* TiW2Al2 (space group P4/mbm): SevenNet-l3i5 (machine-learned potential) (remark: doubtful: it relaxed to a cell whose proportions differ from the given one's by over 8%) shear modulus (Hill average) 90.45 GPa, Young's modulus (Hill average) 233.8 GPa, elastic constant C11 263.9 GPa, elastic constant C12 113.8 GPa, elastic constant C13 170.6 GPa, elastic constant C33 267.3 GPa